* AsMnTi (space group P4/nmm): DFT-r2SCAN formation energy -0.73 eV/atom
* Sr2SbAs (space group P31m): DFT-r2SCAN formation energy -1.21 eV/atom
* zinc-blende gallium(III) arsenide (space group F$\bar{4}$3m): DFT-PBE formation energy -0.35 eV/atom [experiment: formation enthalpy = -71 kJ/mol (298 K)]
* In$_2$PdYb (space group Cmcm): DFT-r2SCAN formation energy -0.73 eV/atom
* BBe$_5$Ni (space group P4/mmm): DFT-r2SCAN formation energy -0.16 eV/atom
* CaN$_4$U$_2$ (space group R$\bar{3}$m): DFT-r2SCAN formation energy -1.44 eV/atom
* omeiite (OsAs2) (space group Pnnm): DFT-PBE formation energy -0.21 eV/atom
* Cl$_9$Nb$_3$Rb$_2$ (space group C2/m): r2SCAN+rVV10 formation energy -1.84 eV/atom